Calculated properties

Formula	Symmetry	Functional	Result
half-Heusler TaCoSn	-	r²SCAN	shear modulus 96 GPa; Young's modulus 243 GPa
BaCuSb	No. 194	r2SCANh	volume 29.2 Å³ per atom